According to r²SCAN, ZrMo2O8 (space group P-3m1) has an electron effective mass in the ab plane of 0.69 m_e and a c-axis electron effective mass of 4.5 m_e.
At the r2SCAN+U shifted to the HSE06 gap level, Cs3CeF6 (space group Fm-3m) shows a static refractive index n(0) of 1.46, a clamped-ion dielectric permittivity ε(∞) of 2.13, a real refractive index (589 nm) of 1.47, an Abbe value of 71, an E_onset (direct absorption, α = 1/μm) of 5.06 eV and a calculated absorption onset relative to the band gap of 2.07 eV.
According to r²SCAN, Sc6CuP2 (space group P-62m) has a minimum scandium–copper bond distance d_min of 2.65 Å and a minimum scandium–phosphorus bond distance d_min of 2.74 Å.
According to r²SCAN, ScMg4Zn5 (space group P4/mmm) has a Sc atomic magnetic moment μ(Sc) of 0.23 Bohr magnetons.
According to r²SCAN, orthorhombic Ca2Pd6SiP (space group Pmmn, No. 59) has a ρ × λ (worst axis) of 32.0 ×10⁻¹⁶ Ω m².
According to r²SCAN, monoclinic Y6GaP2Se3 (space group C2/m, No. 12) has a volume-normalised absorption cross-section of a small spherical particle in water over 400–700 nm of 16 μm²/μm³ and a volume-normalised absorption cross-section of a small spherical particle in water over 700–1350 nm of 12 μm²/μm³.
At the HSE06 level, monoclinic CsV2O5 (space group P2_1/c, No. 14) shows a maximum absolute site-projected moment within V spheres of 0.68 Bohr magnetons.
According to HSE06, tetragonal LaPd2SiP (space group I4mm, No. 107) has a calculated band gap Eg of 0.00 eV.
According to r²SCAN, orthorhombic La4CoIr (space group Cmmm, No. 65) has a reflectivity (450 nm) of 46 %, a reflectivity (550 nm) of 54 %, a reflectivity (633 nm) of 61 % and a reflectivity (650 nm) of 62 %.
According to r2SCAN+rVV10, monoclinic ordered Rb0.75Li0.25TlBr2 (space group C2/m, No. 12) has a heat of formation of -1.37 eV atom⁻¹.
According to r²SCAN, orthorhombic Sr4Al5Ge6 (space group Cmc2_1, No. 36) has a mean net atomic charge of Sr from Bader analysis of 1.35 e, a mean net atomic charge of Al from Bader analysis of 1.27 e and a mean net atomic charge of Ge from Bader analysis of -1.96 e.
According to r2SCAN+rVV10, Fr2PdP (space group Amm2) has a minimum palladium–phosphorus bond distance d_min of 2.27 Å, a minimum francium–palladium bond distance d_min of 3.51 Å and a minimum francium–phosphorus bond distance d_min of 3.64 Å.